DFT results

BSE on r2SCAN predicts that monoclinic (SF3)(BF4) (space group P21/m) has a X-ray linear dichroism (XLD) at the sulfur K edge of 2.10 Mb and a redshift of the first sulfur K-edge peak from the conduction band onset by the Bethe-Salpeter equation of 7.7 eV.
BSE on r2SCAN gives rhombohedral SiS2F12 (space group R-3) a X-ray linear dichroism (XLD) at the sulfur K edge of 2.20 Mb and a redshift of the first sulfur K-edge peak from the conduction band onset by the Bethe-Salpeter equation of 7.2 eV.